Formula, System, Method, Remark, Mean reaction energy (from zero up to this coverage) [eV]
"initially bare Al(111), after adsorbing 4.8 N per nm²", "reaction NH3(g) → N(surface) + 3/2 H2(g), 0.83 nm² cell", r2SCAN+rVV10, "this method missed its lab check; a rebuilt layer, which a real surface needn't reach", -0.74